DFT (PBEsol) gives ordered In0.5Ga0.5Te (R-3m, no. 166) a unit-cell parameter a of 4.244 angstrom and a lattice constant c of 20.68 angstrom.
DFT (PBE) predicts that substitutional Ti on the Ta site (Ti_Ta) (site 2 of 4) in Ta2VN3 (P3, no. 143) (25% Ti) has a unit-cell parameter a of 5.112 angstrom, a lattice constant c of 5.665 angstrom, a mean dopant-site bond length (CN = 6) of 2.148 angstrom and an atomic volume change ΔΩ/Ω_0 of -1.946 %.
DFT (PBEsol) predicts that CuPt-ordered Ga2PAs (R3m) has a unit-cell parameter a of 3.922 angstrom and a lattice constant c of 19.22 angstrom.
r2SCAN meta-GGA gives Si substituting for As in Ga4P2AsSb (Amm2) (1 in 4) a unit-cell parameter a of 3.993 angstrom, a unit cell dimension b of 7.962 angstrom, a lattice constant c of 11.48 angstrom, a mean dopant-site bond length (CN = 4) of 2.418 angstrom and an atomic volume change ΔΩ/Ω_0 of -0.337 %.
DFT (PBEsol) predicts that substitutional Zr on the Lu site (ZrLu) (next to 6 S) in LuSF (R-3m, no. 166) (25% Zr) has a unit-cell parameter a of 3.822 angstrom, a lattice constant c of 24.84 angstrom, a mean dopant-site bond length (CN = 6) of 2.626 angstrom and an atomic volume change ΔΩ/Ω_0 of -2.914 %.
DFT (PBEsol) gives InGa5As6 (P31m) a unit-cell parameter a of 6.997 angstrom and a lattice constant c of 6.654 angstrom.
DFT (PBEsol) predicts that 2H-CuGaO2 has a unit-cell parameter a of 2.974 angstrom, a lattice constant c of 11.43 angstrom, a crystallographic density D_x of 6.271 g/cc, a nearest-neighbor distance averaged over all atoms of 1.882 angstrom and a closest atom–atom distance of 1.845 angstrom. As measured, CuGaO2 (R-3m) has a density of 6.034 g/cm³ (X-ray).
DFT (PBEsol) gives a film, in (001) orientation, of ZnSnO3 (about 12 Å thick) a unit-cell parameter a of 3.234 angstrom, a unit cell dimension b of 12.85 angstrom, a nearest-neighbor distance averaged over all atoms of 1.945 angstrom and a thickness excluding van der Waals radii of 10.57 angstrom.
DFT (PBEsol) predicts that substitutional Sn on the Ti site (SnTi) (next to 6 N) in Ti2Nb2CN3 (Pmmm, no. 47) (1 in 8) has a unit-cell parameter a of 3.083 angstrom, a unit cell dimension b of 4.338 angstrom, a lattice constant c of 6.194 angstrom, a mean dopant-site bond length (CN = 6) of 2.194 angstrom and an atomic volume change ΔΩ/Ω_0 of 2.410 %.
DFT (PBE) gives ordered Mg0.5Zn0.5O (P3m1, no. 156) a unit-cell parameter a of 3.298 angstrom and a lattice constant c of 5.202 angstrom.
DFT (PBE) gives substitutional O on the N site (ON) (site 6 of 6) in In5GaN6 (P3m1, no. 156) (5.56% O) a unit-cell parameter a of 3.529 angstrom, a lattice constant c of 17.22 angstrom, a mean dopant-site bond length (CN = 4) of 2.244 angstrom and an atomic volume change ΔΩ/Ω_0 of 0.642 %.
r2SCAN meta-GGA predicts that Zn substituting for As in LaOs4As12 (Im-3) (1 in 24) has a unit-cell parameter a of 8.590 angstrom, a mean dopant-site bond length (CN = 4) of 2.633 angstrom and an atomic volume change ΔΩ/Ω_0 of 0.468 %.
DFT (PBE) predicts that substitutional P on the C site (PC) (next to 4 Ta) in TaSiC2 (P6_3mc, no. 186) (1 in 24) has a unit-cell parameter a of 3.221 angstrom, a lattice constant c of 22.22 angstrom, a mean dopant-site bond length (CN = 4) of 2.406 angstrom and an atomic volume change ΔΩ/Ω_0 of 0.667 %.
r2SCAN meta-GGA gives substitutional P on the As site (PAs) (site 1 of 5) in In3Ga3As5Sb (P3m1, no. 156) (1 in 20) a unit-cell parameter a of 4.210 angstrom, a lattice constant c of 20.77 angstrom, a mean dopant-site bond length (CN = 4) of 2.505 angstrom and an atomic volume change ΔΩ/Ω_0 of -0.448 %.
DFT (PBEsol) gives Ti2CO (R-3m) a unit-cell parameter a of 3.004 angstrom, a lattice constant c of 15.01 angstrom, a crystallographic density D_x of 5.255 g/cc, a nearest-neighbor distance averaged over all atoms of 2.110 angstrom and a closest atom–atom distance of 2.079 angstrom.
DFT (PBEsol) predicts that NaInRe2O8 (I-4, no. 82) has a unit-cell parameter a of 5.590 angstrom and a lattice constant c of 12.02 angstrom.